DFT results

Formula, Space group, Method, Remark, Directionally averaged hole effective mass (harmonic mean) [m_0]
Ca2AuO2Br, No. 166, DFT (LDA), doubtful, 6.589